- InBrCl2 in No. 2: r2SCAN+rVV10 shifted to the HSE06 gap RI at 589 nm (vibration direction 45° from a) 1.90, refractive index at 589 nm for light polarized at 45° to b 1.95, RI at 589 nm (49° from the c axis) 1.96